Formula & Symmetry & Functional & 3d-projected electron count per Sc site in the occupied bands & Scandium 3d band centre (filled states only, Fermi level at zero) [eV] & 5d-projected electron count per Hf site in the occupied bands & Hafnium 5d band centre (filled states only, Fermi level at zero) [eV] & 3d-projected electron count per Zn site in the occupied bands & Zinc 3d band centre (filled states only, Fermi level at zero) [eV] \\
\hline
ScHfZnAl & F-43m, #216 & r2SCAN meta-GGA & 2.0 & -1.80 & 3.4 & -2.06 & 9.9 & -7.48 \\